When the (010) surface of HfZrO (space group P21/c) (ending in half a plane of O over HfZr) is calculated with r2SCAN, the WF is 3.90 eV. When the (101) surface of Ba3Gd2O7 (space group I4/mmm) (ending in O over Ba) is calculated with r2SCAN, the WF is 4.24 eV. When dilute B_N in MoTaN (space group P4/nmm, No. 129) is calculated with r2SCAN, the enthalpy of solution at saturation is 0.89 eV and the volume change of the host lattice is 3.3 Å³ per solute atom. We ran r²SCAN+U on Na2VO8P2(010) (space group P21/c, No. 14) (top layer Na, then O and O) and found that its direction-averaged surface stress (tensile positive) is 0.1 N/m. We ran r²SCAN with HSE06 band edges on Li_Ho in Li6HoB3O9 (space group P21/c, No. 14) (remark: further charges may be stable) and found that its zero-phonon line energy E_ZPL for capture of an electron by the defect with charge -1 is 3.99 eV, its Franck–Condon shift for electron capture at charge -1 is 1.38 eV, its average phonon energy for electron capture in charge state -1 is 93 meV, its S (Huang–Rhys, lower bound) for e⁻ capture at q = -1 is 14.9, its classical barrier for nonradiative electron capture in the -1 charge state is 1.22 eV and its PL band maximum ħω_max for radiative capture of a CBM electron in charge state -1 is 2.60 eV. When a neutral Al vacancy in InAlAs2 (space group R3m) (Al-rich) is calculated with r²SCAN+rVV10, the unrelaxed formation energy E_f is 4.54 eV. When the (100) surface of ScNi2In (space group Fm-3m) (ending in half a plane of Ni over ScIn) is calculated with r2SCAN, the surface energy per unit area is 1.90 J/m^2. When Fe3LaBa2O9(01-12) (space group P-3m1, No. 164) (top layer half a layer of O, then BaFeO and 2 O and, on the other side, top layer half a layer of O, then LaFeO) is calculated with r2SCAN, the mean direction-averaged surface stress (tensile positive) is 0.7 N/m. We ran r2SCAN on the dilute limit of Si doping in fcc copper (remark: it replaces Cu) and found that its impurity solution energy relative to its pure element is -0.22 eV, its enthalpy of solution at saturation is 0.18 eV, its volume change of the host lattice is 0.4 Å³ per solute atom and its E_bind of the solute with its most strongly bound neighboring vacancy is 0.13 eV. When interstitial O in Ba2Zr7O16 (space group R-3) is calculated with r²SCAN with HSE06 band edges (remark: further charges may be stable), the number of unpaired electrons in the +2 charge state is 0.00, the number of unpaired electrons in the 0 charge state is 0.00, the number of unpaired electrons in the -1 charge state is 1 and the number of unpaired electrons in the -2 charge state is 0.00. We ran HSE06 on TaMg2N3(131) (space group C2/m, No. 12) (top layer TaMg2N3, then TaMg2N3, from the bulk band edges) and found that its CBM depth below vacuum is 2.75 eV. When Va_O in ordered Hg0.5Cd0.5O (space group C2/m, No. 12) (at the chemical potentials of the host's decomposition phases) is calculated with r²SCAN with HSE06 band edges (remark: further charges may be stable; The perfect crystal gains by a distortion that a defect or a carrier set off in another calculation, so it is probably unstable at 0 K, and these numbers are for the undistorted form), the E_f(q = +1, E_F = E_VBM) is 0.10 eV and the E_f(q = 0, E_F = E_VBM) is 0.81 eV.